Computed values

Q: What does r2SCAN+U give for monoclinic Li3V5O8 [P2]?
A: The calculated bandgap energy is 0.54 eV.

Task: estimate the PBEsol+DMFT at 600 K with a fixed double counting, paramagnetic result for CoSn-type NiIn (double counting: fixed, kelvin: 600).
Answer: band gap of the paramagnetic state from DMFT 0.0 eV, m*/m_DFT from DMFT 1.3, linear specific-heat coefficient γ (DMFT, per f.u.) 2.8 mJ/(mol K²), largest long-lived local moment along one axis in paramagnetic DMFT 0.1 μB and highest DMFT-calculated instantaneous local moment along the quantization axis 0.98 μB

Q: What does GW (G0W0@HSE06) give for LaCrO4Cl [C2/m]?
A: The calculated bandgap energy is 4.39 eV.

Task: estimate the r2SCAN result for half-Heusler VNiSb.
Answer: enthalpy of formation -0.22 eV/atom

Q: What does PBE against the same structure give for trigonal RbBiO3 [P3] (compare: structure)?
A: The GGA-PBE energy difference, this structure minus the lower one in the trial report is 26 meV per atom.

Q: What does r2SCAN+U give for tetragonal Na4NiOF4 [P4/nmm]?
A: The calculated lowest direct bandgap is 3.62 eV.

Q: What does r2SCAN+rVV10 give for Hg6B8O15 [Cmcm]?
A: The cell volume per atom is 12.5 Å3/atom.

Q: What does r2SCAN+rVV10 give for monoclinic RuO(SeO3) [C2/m]?
A: The crystallographic density Dx is 5.63 g/cm3, the energy relative to the most stable decomposition products is 31 meV per atom and the E_coh is 4.43 eV/atom.